{"formula": "Sc2Ti19Al39", "sg": "Pmmm", "xc": "r2SCAN", "shear modulus μ [GPa]": 85, "Young's modulus (Y) [GPa]": 203}
{"formula": "Sc6O5F8", "sg": "Cm", "xc": "r²SCAN+rVV10", "shear modulus μ [GPa]": 14, "Young's modulus (Y) [GPa]": 39}
{"formula": "HfWC2", "sg": "R3m", "xc": "r2SCAN", "shear modulus μ [GPa]": 216, "Young's modulus (Y) [GPa]": 526}
{"formula": "Ba3IF5", "sg": "P4/nmm", "xc": "r2SCAN", "shear modulus μ [GPa]": 18, "Young's modulus (Y) [GPa]": 45}
{"formula": "Co3NiPd2", "sg": "Pm", "xc": "r2SCAN", "shear modulus μ [GPa]": 65, "Young's modulus (Y) [GPa]": 175}
{"formula": "Ca3CdSe3S", "sg": "Pm-3m", "xc": "r2SCAN", "shear modulus μ [GPa]": 35, "Young's modulus (Y) [GPa]": 88}
{"formula": "Co7PtAs16O48", "sg": "C2/m", "xc": "r²SCAN+U", "shear modulus μ [GPa]": 81, "Young's modulus (Y) [GPa]": 209}
{"formula": "AlGeTaO6", "sg": "P42nm", "xc": "r2SCAN", "shear modulus μ [GPa]": 140, "Young's modulus (Y) [GPa]": 353}
{"formula": "monoclinic NbTe2", "sg": "C2/m", "xc": "r²SCAN+rVV10", "shear modulus μ [GPa]": 26, "Young's modulus (Y) [GPa]": 65}
{"formula": "KCdAs", "sg": "Pnma", "xc": "r²SCAN+rVV10", "shear modulus μ [GPa]": 25, "Young's modulus (Y) [GPa]": 62}
{"formula": "WNi6Sn", "sg": "Pmmn", "xc": "r2SCAN", "shear modulus μ [GPa]": 86, "Young's modulus (Y) [GPa]": 229}
{"formula": "Hf3SnO7", "sg": "Pca21", "xc": "r2SCAN", "shear modulus μ [GPa]": 73, "Young's modulus (Y) [GPa]": 171}